DFT results

monoclinic MnSnSe$_{4}$ in C2/m, 2D form, 1-layer / r2SCAN (remark: doubtful: it includes the strain energy of another functional's geometry) / E$_{form}$: -0.50 eV atom⁻¹
cubic YAg$_{5}$ in F$\bar{4}$3m, neutral Ag on the Y site (AgY), 24-atom host supercell, Ag-rich regime / MS1 (remark: doubtful: it includes the strain energy of another functional's geometry) / defect formation energy: 1.14 eV
orthorhombic Zr$_{3}$Hf$_{2}$TiPd$_{6}$ in Cmmm / PBEsol / V/N: 17.5 Å3/atom
rhombohedral YCu$_{3}$Se$_{3}$ in R$\bar{3}$ / HSE06 / calculated widest gap in the density of states around E$_{F}$: 1.990 eV / calculated energy gap between occupied and unoccupied states: 1.990 eV; vs measured: YCu3Se3 (trigonal, P-3): band gap 0.88 eV (thermal gap from conductivity)
monoclinic Sn$_{2}$Si$_{5}$ in C2/m / r2SCAN+rVV10 (remark: doubtful: the gap is so narrow that the bands may be inverted) / CBM effective mass: 0.30 m0
cubic ZrAuGa in F$\bar{4}$3m / HSE06 / CBM effective mass: 0.36 m0
ZrRh$_{5}$Al$_{4}$, (101) thin film, around 9 Å in thickness, indices relative to the ordered structure's axes, outermost Al exchanged for In / HSE06 / density of states within about 0.2 eV of the Fermi energy: 0.342 states/eV per atom
orthorhombic Cd$_{2}$Hg$_{2}$STe$_{3}$ in Pmm2, neutral Te vacancy defect (VTe) (site 2 of 3), 32-atom host supercell, chemical potentials taken from the elemental phases / HSE06 (remark: doubtful: it includes the strain energy of another functional's geometry) / defect formation energy: 1.73 eV
orthorhombic TaW$_{3}$N$_{4}$ in Pmm2, neutral interstitial H atom (H$_{\mathrm{i}}$), supercell size: 32 atoms / HSE03 / density of states within about 0.4 eV of the Fermi energy: 0.349 states/eV per atom
pyrite-type PdN2 in Pa-3, V substituting for Pd, 1 in 16 / PBEsol (remark: doubtful: the moment doesn't fit the electron count, so bands are partly filled on this k-mesh) / calculated energy gap between occupied and unoccupied states: 0.000 eV
orthorhombic SrYAgSSe$_{2}$ in Cmcm / PBEsol / CBM effective mass: 0.64 m0
BaIrRhP2 in I-4m2, (100) surface, 3.9 Å film / r2SCAN+SOC (remark: doubtful: the cells may differ in a second way, such as a distortion that only some of them made, so their differences needn't come from the stated change) / WF: 4.39 eV